Calculated properties

Q: What does r²SCAN+rVV10 give for a Cu2ZnSiTe4(001)/Sb2Se3(100) junction?
A: The work of separation is 0.309 J m-2, the shortest interatomic distance across the interface is 2.39 Å and the interface dipole barrier is 0.335 eV.

Task: estimate the r²SCAN+rVV10 result for an AlSb(110)/Ga7Te10(01-12) junction.
Answer: work of separation 0.577 J m-2, shortest interatomic distance across the interface 2.50 Å and interface dipole barrier -0.402 eV

Task: estimate the r²SCAN+rVV10 result for I-42m Cu2CdGeTe4(001) on I-42m Cu2CdSiTe4(001).
Answer: work of separation 0.904 J m-2, shortest interatomic distance across the interface 2.55 Å and interface dipole barrier 0.131 eV

Q: What does r²SCAN+rVV10 give for Fm-3m Pd(110) on R-3m SrCN2(01-12) (remark: this method failed a lab check: work of separation)?
A: The work of separation is 1.43 J m-2.